Computed values

## orthorhombic Cu3NbSe2S2 in Cmm2
r2SCAN meta-GGA results
net spin moment: 0.0 μB per atom